formula  space group  system  theory  result
Cd3TeS2  Cmc21, orthorhombic  -  DFT-PBEsol  mean atomic volume 28 Å^3/atom
NbPbO3  Pm-3m, cubic  same cell size and shape as PbTiO3  DFT-PBEsol  average DOS within approximately ±0.2 eV of the Fermi level 0.362 states/eV per atom